Computed values

[r2SCAN+rVV10] Mo(110) surface covered by half a monolayer of oxygen on triply coordinated sites in a (2×1) pattern, reaction MoCl5 → MoCl4* + Cl* at a full inhibitor layer of butanethiol (bound by BuSH → C4H9S* + ½ H2; 5.0 per nm²), less one molecule per cell,, 1.82 nm² cell (remark: an unconfirmed saddle; the reference layer relaxed to a lower form): transition-state Mo-Cl distance of the reacting pairs, shorter of the two = 2.48 angstrom, longer active Mo-Cl distance in the transition state = 3.42 angstrom, transition-state Mo–O distance (reacting atoms) = 4.02 angstrom